We ran ωB97M-V/SMD//B3LYP-D4 on the aqueous cleavage of the Si-O bond of Si(CH₂CH₂CF₃)(CH₃)₂-OSiH₃ (a cluster model of a silylated oxide or low-k film) by HF (3 extra explicit H2O, [etchant] = 1 M, associative pathway) (remark: this method missed its lab check; the change with temperature is unreliable) and found that its largest free energy barrier at 80 °C measured from the reactants or any preceding minimum is 117.0 kJ/mol and its decadic logarithm of the Eyring–Polanyi rate per bond in s⁻¹ at 80 °C with etchant at 1 mol dm⁻³ is -4.4. We ran RPBE on CoAl (cobalt aluminide) (Pm3̄m) ([001] shear on (110) at fixed hydrostatic p = 8 GPa, other σ_ij relaxed, σ and ε taken with respect to the unsheared state at p) (remark: not checked against measurements) and found that its theoretical strength in shear τ_th (first local maximum of the Cauchy stress) is 23.6 GPa and its critical engineering shear strain at the stress peak is 28 %.